DFT (PBE) run on Al₃Ga₂InN₆ [Cm], +2.4% biaxial strain in the (010) plane (remark: doubtful) finished: harmonic mean of the directional hole effective masses = 0.599 m₀
DFT (PBEsol) run on Zr₄CN₃ [Pm3̄m] finished: heat of formation = -1.7 eV atom⁻¹